Computed values

formula & symmetry & theory & result \\
\hline
HfNiCuAl & P-6m2 & r²SCAN & quadrupole coupling size (Cu) 1.66 MHz; highest NQR line (Cu) 0.831 MHz; field gradient Vzz (Al) 3.82 ×10²¹ V/m²; field gradient's asymmetry (Al) 0.00; quadrupole coupling size (Al) 13.5 MHz; highest NQR line (Al) 4.06 MHz \\
tetragonal LaNi$_2$P$_4$ & I4/mmm & r²SCAN & quadrupole coupling size (Ni) 6.39 MHz; highest NQR line (Ni) 3.19 MHz; field gradient Vzz (P) 7.79 ×10²¹ V/m²; field gradient's asymmetry (P) 0.61 \\